formula; system; theory; remark; result
aminated monoclinic HfO2(001), with 3.8 bridging NH2 and 3.8 bridging OH per nm²; etch step *Hf + *OH + HCl(g) + H2O(g) → *Hf-Cl + H2O(g) + H2O(g) (HCl turning OH into H2O, with H2O as the proton's relay), 1.06 nm² cell; r²SCAN+rVV10; the surface is metastable, as it has a lower form; "r(Hf-Cl) at the TS, bond formed 3.05 angstrom; O-H distance at the transition state (a bond that the reaction forms, shorter of two) 1.26 Å; O-H distance at the transition state (a bond that the reaction forms, longer of two) 1.56 Å; Cl-H separation at the saddle point (bond broken in the reaction) 1.50 angstrom; O-H separation at the saddle point (bond broken in the reaction) 1.03 angstrom; O-Hf distance at the transition state, a bond that the reaction breaks, shorter of two 2.22 angstrom"
bare Pt(111) slab; reaction HfCpCl3 → Hf(C5H5)Cl2* + Cl* (HfCpCl3 = trichloro(cyclopentadienyl)hafnium), in-plane cell area 1.07 nm²; r²SCAN+rVV10; its electronic state is in doubt; "dTS(Hf–Cl) of the bond cleaved in the reaction 3.42 angstrom; TS imaginary frequency (lower bound) 62 cm⁻¹"
bare Ru(0001) slab; reaction HfCp2Cl2 → Hf(C5H5)2Cl* + Cl* (HfCp2Cl2 = dichlorobis(cyclopentadienyl)hafnium), in-plane cell area 1.01 nm²; r²SCAN+rVV10; other bonds change too; "dTS(Hf–Cl) of the bond cleaved in the reaction 2.83 angstrom; TS imaginary frequency (lower bound) 50 cm⁻¹"
a-Ta2O5 with an OH site density of 4.7 sites/nm²; reaction HfCp2Cl2 → HfC10H10Cl* + Cl* (HfCp2Cl2 = dichlorobis(cyclopentadienyl)hafnium), in-plane cell area 1.27 nm²; r²SCAN+rVV10; "one patch of a glass that a learned potential made; the slab has a lower form"; "dTS(Hf–Cl) of the bond cleaved in the reaction 2.52 angstrom; TS imaginary frequency (lower bound) 27 cm⁻¹"